First-principles data

compound; symmetry; system; method; remark; result
monoclinic HfO2; P21/c; Mn on Hf's site, in its lowest form at each charge; r²SCAN; not checked against measurements; "transition level above valence band (-1/-2) 2.44 eV; pressure coefficient of the transition level's height above the valence band (-1/-2) 30 meV/GPa; pressure coefficient of the transition level's depth below the conduction band (-1/-2) -24 meV/GPa"
free-standing (0001) film of 4 cation layers cut from layered hexagonal (P63/mmc) ZnO; -; indexed on a 3.4 × 3.4 × 4.4 Å cell, bare; one-shot HSE06 on r²SCAN+rVV10 orbitals and geometries; not checked against measurements; "surface energy (mean of both faces) 0.38 J/m2; energy relative to the bulk wurtzite (P63mc) phase 249.1 meV per cation; energy of the crystal that it was cut from relative to the bulk wurtzite (P63mc) phase 130.2 meV per cation"
reaction CH3Cl(g) → CH3(g) + Cl(g); -; -; PBE0-D3(BJ)//ωB97X-D3(BJ); not checked against measurements; bond dissociation energy at 0 K 3.54 eV
the reaction CH2CHC(O)CHCHCHCH* + O* → CH2CHC(O)CHCHCHC* + OH* on Ni(111); -; -; rev-vdW-DF2; close to its periodic image, so may depend on the cell's size; "C-H distance in the transition state (breaking bond) 1.44 Å; H-O distance in the transition state (forming bond) 1.26 Å; magnitude of the transition state's imaginary frequency (rigid slab) 1627 cm-1; net Bader charge on the adsorbate in the transition state -1.72 e; zero-point correction to the forward barrier -0.14 eV"